Calculated properties

r2SCAN predicts that potassium triniobate (KNb$_{3}$O$_{8}$) (space group Pmmn, No. 59) has an electron effective mass m$_{n}$* (density of states) of 2.6 m0, an effective DOS N$_{c}$ (T = 300 K) of 1e+20 cm⁻³, an energy distance from the lowest conduction band to the next of 0.01 eV, an effective mass of holes of 6.8 m0, a density-of-states mass m$_{d}$* for holes of 9.0 m0 and an effective density of states for holes at room temperature of 6.8e+20 cm⁻³.